Relaxed structures from a DFT study of B on Si's site at the Si core of the Frank partial of vacancy type in SiC (P63mc)

They can include metastable forms and reference structures, such as a clean host or a free molecule. Learned potentials proposed many of the starting structures, and made any amorphous part.

The defect in the perfect supercell (BC384Si383, charge +1), relaxed in r2SCAN:
768
Lattice="15.992 -20.1532 0 15.992 20.1532 0 0 0 12.3107" pbc="T T T"
C 15.996 -18.285 0.005
Si 17.767 -17.644 0.005
C 17.769 -15.746 0.001
Si 15.993 -15.121 0
C 10.662 -13.229 0
C 15.993 -13.231 0.001
C 21.322 -13.23 0.001
Si 14.216 -12.599 0
Si 19.545 -12.599 0
C 8.884 -10.703 0.001
C 14.215 -10.704 0.001
C 19.546 -10.704 0
Si 10.661 -10.079 0.001
Si 15.992 -10.08 0.001
Si 21.324 -10.079 0.001
C 10.659 -8.19 0.001
C 15.992 -8.191 0
C 21.324 -8.19 0
Si 7.103 -7.557 0.003
Si 12.436 -7.559 0.001
Si 17.769 -7.559 0
Si 23.101 -7.559 0
C 7.099 -5.663 0.003
C 12.434 -5.664 0.001
C 17.768 -5.665 -0.001
Si 5.316 -5.035 0.004
Si 10.656 -5.04 0.001
Si 15.991 -5.041 0
C 10.655 -3.152 0.002
C 15.991 -3.152 0
C 21.326 -3.152 -0.001
C 5.307 -3.15 0.01
Si 3.503 -2.52 0.023
Si 8.876 -2.52 0.003
Si 14.213 -2.521 0
Si 19.548 -2.521 -0.001
C 3.546 -0.629 0.001
C 8.88 -0.626 0.003
C 14.214 -0.626 0.001
C 19.548 -0.627 0
C 24.881 -0.627 -0.001
C 30.209 -0.628 0
Si 5.321 -0.005 0.007
Si 10.658 -0.002 0.003
Si 15.992 -0.002 0.001
Si 21.326 -0.002 0
Si 26.66 -0.002 -0.001
C 5.326 1.884 0.002
C 10.659 1.886 0.002
C 15.992 1.886 0
C 21.324 1.886 -0.001
Si 7.104 2.517 0.003
Si 12.437 2.518 0.002
Si 17.769 2.517 0
Si 23.101 2.518 0
Si 28.434 2.517 0
C 7.106 4.411 0.001
C 12.437 4.412 0.001
C 17.769 4.412 0
C 23.1 4.412 -0.001
C 28.431 4.411 -0.001
Si 5.328 5.034 0.001
Si 10.66 5.037 0
Si 15.992 5.037 0
Si 21.323 5.036 -0.001
Si 26.655 5.036 -0.001
C 10.662 6.925 0
C 15.992 6.925 0
C 21.323 6.924 0
Si 8.885 7.556 0
Si 14.215 7.557 0
Si 19.545 7.556 0
Si 24.877 7.556 0
C 8.886 9.45 0
C 14.216 9.451 0
C 19.545 9.45 0.001
Si 10.664 10.076 0.001
Si 15.993 10.078 0.001
Si 21.321 10.077 0.003
C 10.664 11.964 -0.001
C 15.993 11.964 0.001
C 21.319 11.966 0.003
Si 12.442 12.597 0
Si 17.768 12.602 0.004
C 17.769 14.49 0.002
Si 16.005 15.158 0.02
Si 14.258 17.634 0.017
Si 16.01 20.116 0.027
C 16.054 17.043 0.102
Si 15.11 -17.644 1.539
C 15.105 -15.746 1.539
Si 13.329 -15.12 1.538
Si 18.655 -15.121 1.539
C 13.328 -13.23 1.539
C 18.657 -13.231 1.539
Si 11.55 -12.598 1.538
Si 16.88 -12.599 1.539
C 11.549 -10.703 1.54
C 16.881 -10.704 1.539
C 22.212 -10.703 1.539
Si 7.995 -10.078 1.54
Si 13.326 -10.08 1.54
Si 18.658 -10.079 1.54
C 7.993 -8.19 1.54
C 13.325 -8.191 1.539
C 18.658 -8.191 1.539
C 23.99 -8.19 1.538
Si 9.77 -7.559 1.54
Si 15.103 -7.559 1.54
Si 20.435 -7.559 1.539
Si 25.768 -7.558 1.538
C 9.767 -5.664 1.54
C 15.101 -5.665 1.539
C 20.435 -5.665 1.538
C 25.768 -5.664 1.537
Si 7.987 -5.039 1.54
Si 13.323 -5.04 1.539
Si 18.658 -5.041 1.538
Si 23.992 -5.041 1.536
C 7.986 -3.151 1.541
C 13.323 -3.152 1.54
C 18.658 -3.152 1.539
C 23.993 -3.152 1.537
C 29.327 -3.154 1.537
C 2.555 -3.115 1.544
Si 6.202 -2.52 1.541
Si 11.546 -2.52 1.54
Si 16.881 -2.521 1.539
Si 22.215 -2.521 1.537
Si 27.553 -2.52 1.534
C 0.885 -0.75 1.535
C 6.213 -0.627 1.542
C 11.547 -0.626 1.541
C 16.881 -0.627 1.539
C 22.215 -0.627 1.538
C 27.547 -0.627 1.537
Si 2.634 -0.039 1.545
Si 7.99 -0.003 1.542
Si 13.325 -0.002 1.541
Si 18.659 -0.002 1.539
Si 23.993 -0.002 1.538
Si 29.328 -0.003 1.538
C 2.656 1.866 1.54
C 7.992 1.885 1.541
C 13.325 1.886 1.54
C 18.658 1.886 1.539
C 23.99 1.886 1.538
C 29.321 1.885 1.538
Si 4.433 2.508 1.542
Si 9.771 2.518 1.541
Si 15.103 2.518 1.54
Si 20.435 2.517 1.539
Si 25.768 2.517 1.538
C 4.439 4.406 1.54
C 9.772 4.412 1.54
C 15.103 4.412 1.539
C 20.434 4.412 1.538
C 25.766 4.412 1.538
Si 7.994 5.036 1.539
Si 13.326 5.037 1.539
Si 18.657 5.036 1.538
Si 23.989 5.036 1.538
C 7.996 6.924 1.539
C 13.327 6.925 1.539
C 18.657 6.924 1.539
C 23.988 6.924 1.539
Si 6.219 7.555 1.539
Si 11.55 7.557 1.539
Si 16.88 7.557 1.539
Si 22.211 7.556 1.539
C 11.551 9.451 1.539
C 16.88 9.45 1.539
C 22.21 9.451 1.54
Si 7.997 10.075 1.539
Si 13.329 10.077 1.539
Si 18.657 10.076 1.54
C 13.33 11.965 1.538
C 18.655 11.963 1.54
Si 15.108 12.602 1.54
Si 20.426 12.604 1.541
C 15.108 14.49 1.539
C 20.418 14.501 1.541
Si 13.335 15.115 1.535
Si 18.629 15.156 1.538
B 16.866 17.646 1.522
C 16.054 17.039 2.985
Si 14.26 17.633 3.048
C 15.997 -18.287 3.071
Si 17.768 -17.644 3.077
C 17.769 -15.746 3.078
Si 15.993 -15.121 3.076
C 10.662 -13.229 3.078
C 15.993 -13.231 3.078
C 21.322 -13.23 3.078
Si 14.216 -12.599 3.077
Si 19.545 -12.599 3.077
C 8.884 -10.703 3.078
C 14.215 -10.704 3.078
C 19.546 -10.704 3.078
Si 10.661 -10.079 3.079
Si 15.992 -10.08 3.079
Si 21.324 -10.079 3.078
C 10.659 -8.19 3.078
C 15.992 -8.191 3.078
C 21.324 -8.19 3.077
Si 7.103 -7.557 3.079
Si 12.436 -7.559 3.079
Si 17.769 -7.559 3.078
Si 23.101 -7.559 3.077
C 7.1 -5.663 3.078
C 12.435 -5.665 3.078
C 17.768 -5.665 3.077
C 23.102 -5.664 3.076
Si 5.317 -5.034 3.075
Si 10.656 -5.04 3.078
Si 15.991 -5.041 3.077
Si 21.325 -5.041 3.076
Si 26.659 -5.04 3.074
C 10.656 -3.152 3.079
C 15.991 -3.152 3.078
C 21.326 -3.152 3.077
C 26.661 -3.152 3.074
C 5.308 -3.149 3.075
Si 3.506 -2.521 3.055
Si 8.876 -2.52 3.079
Si 14.213 -2.521 3.078
Si 19.548 -2.521 3.077
Si 24.883 -2.521 3.075
C 3.548 -0.628 3.081
C 8.88 -0.626 3.08
C 14.214 -0.626 3.079
C 19.548 -0.627 3.078
C 24.881 -0.627 3.076
C 30.211 -0.629 3.072
Si 5.321 -0.005 3.081
Si 10.658 -0.002 3.08
Si 15.992 -0.002 3.079
Si 21.326 -0.002 3.078
Si 26.66 -0.002 3.077
C 5.327 1.884 3.079
C 10.659 1.886 3.079
C 15.992 1.886 3.078
C 21.324 1.886 3.077
C 26.656 1.886 3.076
Si 7.104 2.517 3.08
Si 12.437 2.518 3.079
Si 17.769 2.517 3.078
Si 23.101 2.518 3.077
Si 28.434 2.517 3.077
C 7.106 4.411 3.079
C 12.437 4.412 3.078
C 17.769 4.412 3.078
C 23.1 4.412 3.077
C 28.431 4.411 3.077
Si 5.328 5.034 3.077
Si 10.66 5.037 3.078
Si 15.992 5.036 3.077
Si 21.323 5.036 3.077
Si 26.655 5.036 3.076
C 10.662 6.925 3.078
C 15.992 6.925 3.078
C 21.323 6.924 3.078
Si 8.885 7.556 3.078
Si 14.215 7.557 3.077
Si 19.545 7.556 3.078
Si 24.877 7.556 3.077
C 8.886 9.451 3.078
C 14.216 9.451 3.078
C 19.545 9.45 3.078
Si 10.664 10.075 3.078
Si 15.993 10.077 3.078
Si 21.321 10.076 3.078
C 10.664 11.963 3.077
C 15.994 11.963 3.076
C 21.319 11.966 3.077
Si 12.442 12.597 3.077
Si 17.769 12.601 3.078
C 12.442 14.489 3.075
C 17.769 14.489 3.078
Si 16.006 15.157 3.054
Si 16.013 20.114 3.055
Si 15.11 -17.646 4.611
C 15.106 -15.748 4.614
Si 13.329 -15.12 4.614
Si 18.656 -15.119 4.616
C 13.328 -13.231 4.617
C 18.657 -13.23 4.617
Si 11.55 -12.598 4.616
Si 16.88 -12.599 4.616
C 11.549 -10.703 4.617
C 16.881 -10.704 4.617
C 22.212 -10.703 4.617
Si 7.995 -10.079 4.617
Si 13.326 -10.079 4.617
Si 18.658 -10.079 4.617
C 7.993 -8.19 4.617
C 13.325 -8.191 4.617
C 18.658 -8.191 4.617
C 23.99 -8.19 4.616
Si 9.77 -7.559 4.618
Si 15.103 -7.56 4.617
Si 20.435 -7.559 4.617
Si 25.768 -7.558 4.616
C 9.768 -5.664 4.617
C 15.101 -5.665 4.617
C 20.435 -5.665 4.616
C 25.769 -5.664 4.614
Si 7.988 -5.039 4.616
Si 13.323 -5.04 4.617
Si 18.658 -5.041 4.616
Si 23.992 -5.041 4.614
C 2.665 -3.154 4.62
C 7.986 -3.151 4.617
C 13.323 -3.152 4.617
C 18.658 -3.152 4.616
C 23.994 -3.152 4.615
C 29.341 -3.149 4.603
Si 6.202 -2.52 4.613
Si 11.545 -2.521 4.617
Si 16.88 -2.521 4.616
Si 22.215 -2.521 4.615
Si 27.558 -2.52 4.606
C 0.891 -0.628 4.616
C 6.214 -0.626 4.619
C 11.547 -0.626 4.618
C 16.881 -0.627 4.617
C 22.215 -0.627 4.616
C 27.549 -0.627 4.613
Si 2.664 -0.004 4.618
Si 7.991 -0.002 4.619
Si 13.325 -0.002 4.618
Si 18.659 -0.002 4.617
Si 23.993 -0.002 4.616
Si 29.33 -0.004 4.612
C 2.665 1.885 4.618
C 7.993 1.886 4.618
C 13.325 1.886 4.617
C 18.658 1.886 4.617
C 23.991 1.886 4.615
C 29.322 1.884 4.614
Si 4.441 2.517 4.619
Si 9.771 2.518 4.618
Si 15.103 2.518 4.617
Si 20.435 2.517 4.617
Si 25.768 2.517 4.616
C 4.442 4.411 4.618
C 9.772 4.412 4.617
C 15.103 4.412 4.617
C 20.434 4.412 4.616
C 25.766 4.412 4.616
Si 7.994 5.036 4.617
Si 13.326 5.037 4.616
Si 18.657 5.036 4.616
Si 23.989 5.036 4.615
C 7.996 6.925 4.617
C 13.327 6.925 4.617
C 18.657 6.924 4.617
C 23.988 6.924 4.617
Si 6.219 7.555 4.616
Si 11.55 7.557 4.616
Si 16.88 7.557 4.616
Si 22.211 7.556 4.616
C 11.552 9.452 4.616
C 16.88 9.451 4.617
C 22.21 9.451 4.617
Si 7.998 10.075 4.617
Si 13.33 10.078 4.617
Si 18.657 10.076 4.617
C 13.331 11.967 4.615
C 18.657 11.963 4.617
Si 15.11 12.606 4.612
Si 20.433 12.596 4.618
C 15.114 14.502 4.605
C 20.432 14.488 4.618
Si 13.338 15.118 4.608
Si 18.653 15.116 4.613
Si 16.88 17.633 4.57
Si 15.995 15.12 6.148
C 15.999 17.004 6.143
Si 14.225 17.633 6.146
C 15.994 -18.269 6.154
Si 17.77 -17.636 6.157
C 17.77 -15.742 6.156
Si 15.993 -15.12 6.154
C 10.662 -13.229 6.155
C 15.992 -13.231 6.155
C 21.323 -13.229 6.156
Si 14.215 -12.598 6.155
Si 19.546 -12.598 6.155
C 8.884 -10.703 6.156
C 14.215 -10.703 6.156
C 19.546 -10.703 6.156
Si 10.661 -10.079 6.156
Si 15.992 -10.08 6.156
Si 21.324 -10.079 6.156
C 10.659 -8.19 6.156
C 15.991 -8.191 6.156
C 21.324 -8.19 6.155
Si 7.105 -7.559 6.157
Si 12.436 -7.559 6.156
Si 17.769 -7.559 6.156
Si 23.102 -7.559 6.155
C 7.104 -5.665 6.157
C 12.435 -5.665 6.156
C 17.768 -5.665 6.155
C 23.103 -5.664 6.154
Si 5.326 -5.04 6.156
Si 10.656 -5.04 6.155
Si 15.991 -5.041 6.155
Si 21.325 -5.041 6.154
Si 26.661 -5.039 6.151
C 5.326 -3.152 6.158
C 10.655 -3.152 6.156
C 15.991 -3.152 6.156
C 21.326 -3.152 6.154
C 26.665 -3.151 6.15
Si 3.547 -2.52 6.153
Si 8.876 -2.52 6.155
Si 14.213 -2.521 6.156
Si 19.548 -2.521 6.154
Si 24.885 -2.52 6.151
C 3.552 -0.626 6.158
C 8.88 -0.626 6.158
C 14.214 -0.626 6.157
C 19.548 -0.627 6.155
C 24.882 -0.627 6.153
C 30.211 -0.627 6.153
Si 0.006 -0.005 6.152
Si 5.327 -0.002 6.159
Si 10.658 -0.002 6.158
Si 15.992 -0.002 6.156
Si 21.326 -0.002 6.155
Si 26.661 -0.002 6.154
C 5.329 1.886 6.157
C 10.659 1.886 6.157
C 15.991 1.886 6.156
C 21.325 1.886 6.155
C 26.657 1.886 6.153
Si 7.106 2.518 6.157
Si 12.437 2.518 6.157
Si 17.769 2.518 6.156
Si 23.102 2.517 6.155
Si 28.435 2.517 6.154
C 7.107 4.412 6.156
C 12.437 4.412 6.156
C 17.768 4.412 6.155
C 23.1 4.412 6.155
C 28.432 4.411 6.154
Si 5.33 5.036 6.156
Si 10.66 5.037 6.155
Si 15.992 5.037 6.155
Si 21.323 5.036 6.155
Si 26.655 5.035 6.154
C 10.662 6.925 6.156
C 15.992 6.925 6.156
C 21.323 6.924 6.155
Si 8.885 7.556 6.155
Si 14.215 7.557 6.155
Si 19.545 7.556 6.155
Si 24.877 7.556 6.155
C 8.886 9.451 6.155
C 14.216 9.452 6.155
C 19.545 9.45 6.156
Si 10.664 10.076 6.156
Si 15.993 10.078 6.155
Si 21.322 10.075 6.157
C 10.665 11.964 6.154
C 15.992 11.967 6.154
C 21.321 11.963 6.156
Si 12.444 12.598 6.154
Si 17.77 12.596 6.156
C 12.446 14.492 6.151
C 17.77 14.489 6.156
Si 15.107 -17.637 7.695
C 15.105 -15.743 7.694
Si 13.328 -15.118 7.693
Si 18.657 -15.117 7.694
C 13.327 -13.229 7.694
C 18.658 -13.229 7.695
Si 11.55 -12.598 7.694
Si 16.88 -12.599 7.694
C 11.549 -10.703 7.695
C 16.88 -10.704 7.695
C 22.212 -10.702 7.694
Si 7.995 -10.079 7.696
Si 13.326 -10.08 7.695
Si 18.658 -10.079 7.695
C 7.994 -8.191 7.695
C 13.325 -8.19 7.695
C 18.658 -8.191 7.694
C 23.991 -8.189 7.693
Si 9.771 -7.559 7.696
Si 15.102 -7.56 7.695
Si 20.435 -7.559 7.694
Si 25.769 -7.558 7.694
C 9.769 -5.665 7.695
C 15.101 -5.665 7.694
C 20.435 -5.665 7.693
C 25.771 -5.663 7.692
Si 7.991 -5.04 7.695
Si 13.323 -5.04 7.694
Si 18.658 -5.041 7.693
Si 23.993 -5.04 7.691
C 2.665 -3.152 7.697
C 7.99 -3.152 7.697
C 13.322 -3.152 7.695
C 18.658 -3.152 7.694
C 23.996 -3.152 7.692
C 29.327 -3.15 7.692
Si 6.212 -2.52 7.696
Si 11.544 -2.521 7.695
Si 16.88 -2.521 7.694
Si 22.216 -2.521 7.692
Si 27.551 -2.52 7.691
C 0.889 -0.627 7.694
C 6.215 -0.626 7.697
C 11.546 -0.626 7.696
C 16.881 -0.626 7.695
C 22.215 -0.627 7.693
C 27.547 -0.626 7.692
Si 2.664 -0.002 7.697
Si 7.992 -0.002 7.698
Si 13.325 -0.002 7.696
Si 18.659 -0.002 7.695
Si 23.993 -0.002 7.694
Si 29.325 -0.003 7.694
C 2.665 1.886 7.695
C 7.994 1.886 7.696
C 13.325 1.886 7.695
C 18.658 1.886 7.694
C 23.991 1.886 7.693
C 29.322 1.885 7.693
Si 4.441 2.518 7.697
Si 9.771 2.518 7.696
Si 15.103 2.518 7.695
Si 20.435 2.518 7.694
Si 25.768 2.517 7.694
C 4.442 4.412 7.695
C 9.772 4.412 7.695
C 15.103 4.412 7.694
C 20.434 4.412 7.694
C 25.767 4.411 7.693
Si 7.995 5.037 7.695
Si 13.326 5.037 7.694
Si 18.657 5.037 7.694
Si 23.989 5.036 7.693
C 7.996 6.925 7.695
C 13.327 6.925 7.695
C 18.657 6.925 7.695
C 23.988 6.924 7.694
Si 6.219 7.556 7.694
Si 11.55 7.557 7.694
Si 16.88 7.558 7.694
Si 22.211 7.556 7.694
C 22.21 9.45 7.695
C 11.551 9.451 7.694
C 16.88 9.453 7.695
Si 7.998 10.075 7.695
Si 13.329 10.077 7.695
Si 18.657 10.075 7.696
C 13.329 11.965 7.693
C 18.657 11.963 7.695
Si 15.107 12.599 7.695
Si 20.433 12.594 7.696
C 15.109 14.493 7.694
C 20.433 14.488 7.695
Si 13.333 15.116 7.691
Si 18.655 15.114 7.694
Si 16.88 17.634 7.693
C 15.993 -18.269 9.233
Si 17.769 -17.636 9.236
C 17.77 -15.742 9.233
Si 15.992 -15.12 9.234
C 10.662 -13.229 9.233
C 15.992 -13.23 9.234
C 21.323 -13.229 9.234
Si 14.215 -12.598 9.233
Si 19.546 -12.598 9.233
C 8.884 -10.703 9.234
C 14.215 -10.703 9.233
C 19.546 -10.703 9.233
Si 10.661 -10.079 9.235
Si 15.992 -10.08 9.234
Si 21.324 -10.079 9.234
C 10.659 -8.19 9.234
C 15.992 -8.191 9.233
C 21.324 -8.19 9.233
Si 7.105 -7.559 9.235
Si 12.436 -7.559 9.234
Si 17.769 -7.559 9.233
Si 23.102 -7.559 9.233
C 7.104 -5.665 9.235
C 12.434 -5.665 9.234
C 17.768 -5.665 9.233
C 23.103 -5.664 9.231
Si 5.325 -5.04 9.235
Si 10.656 -5.04 9.234
Si 15.991 -5.041 9.233
Si 21.325 -5.041 9.231
Si 26.661 -5.039 9.231
C 5.324 -3.152 9.237
C 10.655 -3.152 9.236
C 15.991 -3.152 9.233
C 21.326 -3.152 9.232
C 26.665 -3.151 9.233
Si 3.545 -2.52 9.237
Si 8.876 -2.52 9.236
Si 14.213 -2.521 9.233
Si 19.548 -2.521 9.232
Si 24.885 -2.52 9.232
C 3.551 -0.627 9.236
C 8.88 -0.626 9.236
C 14.214 -0.626 9.234
C 19.548 -0.627 9.233
C 24.882 -0.627 9.232
C 30.21 -0.626 9.232
Si 0.004 -0.004 9.238
Si 5.326 -0.002 9.238
Si 10.658 -0.002 9.236
Si 15.992 -0.002 9.234
Si 21.326 -0.002 9.233
Si 26.66 -0.002 9.233
C 5.329 1.886 9.235
C 10.659 1.886 9.235
C 15.992 1.886 9.233
C 21.325 1.886 9.232
C 26.657 1.886 9.232
Si 7.106 2.518 9.235
Si 12.437 2.518 9.235
Si 17.769 2.518 9.233
Si 23.102 2.517 9.233
Si 28.435 2.517 9.234
C 7.107 4.412 9.234
C 12.437 4.412 9.233
C 17.768 4.412 9.233
C 23.101 4.412 9.232
C 28.432 4.411 9.233
Si 5.329 5.036 9.234
Si 10.66 5.037 9.233
Si 15.992 5.037 9.233
Si 21.323 5.036 9.232
Si 26.655 5.036 9.232
C 10.662 6.925 9.234
C 15.992 6.925 9.233
C 21.323 6.925 9.233
Si 8.885 7.557 9.233
Si 14.215 7.558 9.233
Si 19.545 7.556 9.233
Si 24.877 7.556 9.233
C 8.886 9.451 9.233
C 14.216 9.452 9.233
C 19.545 9.45 9.234
Si 10.664 10.076 9.233
Si 15.992 10.079 9.235
Si 21.322 10.075 9.235
C 10.665 11.964 9.232
C 15.992 11.967 9.235
C 21.321 11.963 9.235
Si 12.443 12.598 9.234
Si 17.77 12.597 9.235
C 12.446 14.492 9.233
C 17.77 14.489 9.234
Si 15.995 15.119 9.237
C 15.998 17.005 9.247
Si 14.223 17.633 9.235
Si 15.109 -17.645 10.778
C 15.106 -15.747 10.774
Si 13.329 -15.12 10.772
Si 18.656 -15.119 10.773
C 13.328 -13.23 10.772
C 18.657 -13.23 10.773
Si 11.55 -12.598 10.772
Si 16.88 -12.599 10.772
C 11.549 -10.703 10.773
C 16.881 -10.704 10.772
C 22.212 -10.703 10.772
Si 7.995 -10.079 10.774
Si 13.326 -10.08 10.773
Si 18.658 -10.079 10.773
C 7.993 -8.19 10.774
C 13.325 -8.191 10.773
C 18.658 -8.191 10.772
C 23.99 -8.19 10.771
Si 9.77 -7.559 10.774
Si 15.103 -7.56 10.773
Si 20.435 -7.559 10.772
Si 25.768 -7.558 10.772
C 9.767 -5.664 10.774
C 15.101 -5.665 10.772
C 20.436 -5.665 10.771
C 25.769 -5.664 10.77
Si 7.987 -5.039 10.774
Si 13.323 -5.04 10.772
Si 18.658 -5.041 10.771
Si 23.992 -5.04 10.769
C 2.662 -3.154 10.775
C 7.985 -3.151 10.777
C 13.323 -3.152 10.773
C 18.658 -3.152 10.771
C 23.993 -3.152 10.77
C 29.339 -3.149 10.782
Si 6.201 -2.519 10.779
Si 11.545 -2.52 10.773
Si 16.881 -2.521 10.771
Si 22.215 -2.521 10.77
Si 27.557 -2.52 10.774
C 0.889 -0.628 10.771
C 6.213 -0.627 10.776
C 11.547 -0.626 10.774
C 16.881 -0.627 10.772
C 22.215 -0.627 10.771
C 27.547 -0.627 10.771
Si 2.662 -0.003 10.778
Si 7.99 -0.002 10.777
Si 13.325 -0.002 10.774
Si 18.659 -0.002 10.772
Si 23.993 -0.002 10.771
Si 29.328 -0.004 10.775
C 2.664 1.885 10.773
C 7.992 1.886 10.774
C 13.325 1.886 10.773
C 18.658 1.886 10.772
C 23.991 1.886 10.771
C 29.321 1.884 10.771
Si 4.44 2.517 10.775
Si 9.771 2.518 10.774
Si 15.103 2.518 10.773
Si 20.435 2.517 10.772
Si 25.768 2.517 10.771
C 4.442 4.411 10.773
C 9.771 4.412 10.773
C 15.103 4.412 10.772
C 20.434 4.412 10.771
C 25.766 4.412 10.771
Si 7.994 5.036 10.772
Si 13.326 5.037 10.772
Si 18.657 5.036 10.771
Si 23.989 5.036 10.771
C 7.996 6.925 10.773
C 13.327 6.925 10.772
C 18.657 6.925 10.772
C 23.988 6.924 10.772
Si 6.219 7.555 10.772
Si 11.55 7.557 10.772
Si 16.88 7.557 10.772
Si 22.211 7.556 10.772
C 11.552 9.452 10.772
C 16.88 9.451 10.772
C 22.21 9.451 10.774
Si 7.998 10.075 10.772
Si 13.33 10.078 10.773
Si 18.657 10.076 10.774
C 13.331 11.967 10.772
C 18.656 11.964 10.774
Si 15.11 12.607 10.779
Si 20.432 12.596 10.774
C 15.114 14.504 10.783
C 20.431 14.489 10.773
Si 13.337 15.119 10.774
Si 18.652 15.116 10.775
Si 16.877 17.634 10.813
C 23.102 -5.664 12.309
Si 21.325 -5.041 12.309
Si 26.659 -5.04 12.308
C 26.66 -3.152 12.309
Si 24.883 -2.521 12.308
C 26.656 1.886 12.309
C 12.442 14.49 12.309
